DFT results

Calculations on Pb₆SSe₂Te₃ (C2) (+1.6% biaxial strain in the (100) plane) with PBE yield a length of lattice vector a of 7.706 Å, a lattice constant b of 13.82 Å, a c lattice constant of 7.922 Å, a density of 7.604 g/cm3, a mean nearest-neighbor separation of 3.019 Å and a smallest first-neighbour distance of lead of 2.870 Å.
Calculations on NbPI (P3m1) with PBE+D3(BJ) yield a length of lattice vector a of 3.526 Å, a c lattice constant of 6.087 Å, a density of 6.354 g/cm3 and a mean nearest-neighbor separation of 2.606 Å.